Calculated properties

HSE06 run on C DB (three Si back bonds) with the DB atom replaced by Al near the interface of SiO2 on the (0001) and (000-1) faces of 4H-SiC, interface 2 (SiO2 on the carbon face, (000-1), of 4H-SiC), 0.9 Å into the 4H-SiC (remark: one site in one model; its depth differs with its charge; this method missed its lab check) finished: Fermi contact coupling of 27Al at the atom carrying the most spin, charge state -1 = 1200.4 MHz
HSE06 run on O vacancy with 2 added H atoms near the amorphous Al2O3/amorphous SiO2 interface, in the amorphous SiO2, 0.5 Å away from interface 1 (remark: one site in one model; this method missed its lab check) finished: Fermi contact coupling of 27Al at the atom carrying the most spin, charge state -1 = 589.4 MHz
HSE06 run on an As vacancy near the interface of pseudomorphic Al0.25Ga0.75As on GaAs(001), 7.8 Å into the Al0.25Ga0.75As from interface 2, at a site bonded to 1 Al + 3 Ga (remark: one site in one model; this method missed its lab check) finished: Fermi contact coupling of 27Al at the atom carrying the most spin, charge state +2 = 163.2 MHz
HSE06 run on near-interface V_O plus H for Al2O3 on As-terminated GaAs(001), in amorphous Al2O3, 1.8 Å from interface 1, where the upper (001) face of GaAs, terminated by As, meets Al2O3 (remark: one site in one model; its depth differs with its charge; this method missed its lab check) finished: Fermi contact coupling of 27Al at the atom carrying the most spin, charge state 0 = 391.2 MHz